First-principles data

formula & symmetry & method & remark & result & experiment \\
\hline
GaGeSe & R-3m & hybrid DFT (HSE06) & - & computed minimum vertical gap between the valence and conduction bands 1.08 eV; crystal density 4.71 g/cm³; energy relative to competing phases 8 meV/atom & - \\
CrN₂ (chromium dinitride) & P6₃/mmc & r2SCANh & - & computed minimum vertical gap between the valence and conduction bands 1.02 eV; crystal density 5.78 g/cm³; energy relative to competing phases 457 meV/atom & - \\
Cu2InBS4 & I-4 & hybrid DFT (HSE06) & - & computed minimum vertical gap between the valence and conduction bands 2.45 eV; computed SOC-corrected band gap 2.45 eV & - \\
Cu2ZnSnS4 & Pc & hybrid DFT (HSE06) & - & computed minimum vertical gap between the valence and conduction bands 1.36 eV; computed SOC-corrected band gap 1.36 eV & - \\
AgBiS₂ (silver bismuth sulfide) & Pnma & hybrid DFT (HSE06) & - & computed minimum vertical gap between the valence and conduction bands 1.94 eV; computed SOC-corrected band gap 1.42 eV & AgBiS2 (phase not stated): band gap = 0.9 eV (reflectivity) \\
Sr2Y2O5 & C2/m & hybrid DFT (HSE06) & - & computed minimum vertical gap between the valence and conduction bands 4.87 eV & - \\
Be2 Cu1 Ga1 S4 & I4̄2m & DFT (r2SCAN) & - & computed minimum vertical gap between the valence and conduction bands 2.79 eV & - \\
warwickite-type MgGaO(BO₃) & - & hybrid DFT (HSE06) & - & computed minimum vertical gap between the valence and conduction bands 5.31 eV; computed SOC-corrected band gap 5.29 eV & - \\
In2 S3 Te1 Zn1 & Pm & hybrid DFT (HSE06) & - & computed minimum vertical gap between the valence and conduction bands 0.36 eV & - \\
Ga3 Ru1 & P4₂/mnm & hybrid DFT (HSE06) & - & computed minimum vertical gap between the valence and conduction bands 1.24 eV; computed SOC-corrected band gap 0.79 eV & - \\
Ag1 Na1 O1 & I4/mmm & hybrid DFT (HSE06) & - & computed minimum vertical gap between the valence and conduction bands 2.60 eV; computed SOC-corrected band gap 2.41 eV; crystal density 4.66 g/cm³; energy relative to competing phases -61 meV/atom & - \\
Cs1 Se3 Tb1 Zn1 & Cmcm & hybrid DFT (HSE06) & 4f levels left out & computed minimum vertical gap between the valence and conduction bands 3.06 eV; computed SOC-corrected band gap 2.88 eV & - \\
zinc silicate phase II & - & hybrid DFT (HSE06) & - & computed minimum vertical gap between the valence and conduction bands 4.85 eV & Zn2SiO4 (willemite, R-3): band gap = 5.4 eV \\
HoGaO3 & Pnma & hybrid DFT (HSE06) & 4f levels left out & computed minimum vertical gap between the valence and conduction bands 5.81 eV & - \\
Ba1 F1 Sb1 Zn1 & P4/nmm & hybrid DFT (HSE06) & - & computed minimum vertical gap between the valence and conduction bands 0.11 eV; computed SOC-corrected band gap 0.00 eV & - \\
realgar (tetraarsenic tetrasulfide) & P2₁/c & hybrid DFT (HSE06) & - & computed minimum vertical gap between the valence and conduction bands 2.55 eV; computed SOC-corrected band gap 2.53 eV & band gap = 2.5 eV (realgar) \\
As1 Sb1 Te3 & C2/m & hybrid DFT (HSE06) & - & computed minimum vertical gap between the valence and conduction bands 0.64 eV; computed SOC-corrected band gap 0.35 eV & - \\
Aurivillius-phase Bi₂W₂O₉ & Pbcn & hybrid DFT (HSE06) & - & computed minimum vertical gap between the valence and conduction bands 3.64 eV; computed SOC-corrected band gap 3.51 eV & Bi2W2O9 (aurivillius-like): band gap = 3.0 eV \\
Bi1 O4 Sc1 & I4₁md & hybrid DFT (HSE06) & - & computed minimum vertical gap between the valence and conduction bands 1.39 eV; computed SOC-corrected band gap 1.42 eV & - \\
In3 P1 Te3 & Pmn2₁ & hybrid DFT (HSE06) & - & computed minimum vertical gap between the valence and conduction bands 0.58 eV & - \\
RbLaW₂O₈ (rubidium lanthanum tungstate) & C2/m & hybrid DFT (HSE06) & - & computed minimum vertical gap between the valence and conduction bands 5.22 eV & - \\
Ba1 Ge1 O6 Te1 & P312 & hybrid DFT (HSE06) & - & computed minimum vertical gap between the valence and conduction bands 5.23 eV & - \\
O5 Sn2 Zn1 & Cmcm & hybrid DFT (HSE06) & - & computed minimum vertical gap between the valence and conduction bands 2.97 eV; computed SOC-corrected band gap 2.75 eV & - \\
zinc-blende GaN & F-43m & hybrid DFT (HSE06) & - & computed minimum vertical gap between the valence and conduction bands 3.05 eV; computed SOC-corrected band gap 3.04 eV & band gap = 3.27 eV (zinc-blende, approximate value), band gap = 3.3 eV (cubic) \\